DFT results

Within r2SCAN+D3(BJ), C$_{6}$H$_{14}$As$_{4}$O$_{4}$Te$_{2}$ [P$\bar{1}$, triclinic] is found to have a mass density of 2.638 g/cm³, a mean distance to the closest neighbouring atom of 1.405 Å, an a-axis length of 5.972 Å, a b of 7.812 Å, a lattice parameter c of 10.45 Å and an average As-site bond length (2 nearest neighbors) of 1.516 Å.
Within DFT-PBEsol, UFeSn [P$\bar{6}$2m, hexagonal] (remark: doubtful) is found to have an average volume per atom of 18.3 Å^3/atom.
TiIrCoAl [F$\bar{4}$3m, cubic] was studied in DFT-r2SCAN, where its average volume per atom equals 13.5 Å^3/atom.
Within DFT-HSE06, Nb10Mo [C2/m] (at 6 GPa) is found to have a near-Fermi-level density of states (DOS, window half-width ≈ 0.4 eV) of 0.992 states/eV per atom.